Simulation summary

## a-SiO2, one He atom, static geometry at the minimum-energy site of one simulation cell, centre 3.07 Å from the closest atom of the guest-free glass, closest contact He···O = 3.07 Å
r2SCAN+rVV10 results
remark: a learned potential made the glass
highest harmonic eigenfrequency of the guest with the glass immobilised: 90 cm⁻¹